Pd25Ge9 (P-3): theory against experiment

Lattice constant c: lab: 10.605 Å | calculated: DFT-r2SCAN 10.64 Å
Lattice constant a: lab: 7.35 Å (X-ray diffraction); 7.351 Å | calculated: DFT-r2SCAN 7.408 Å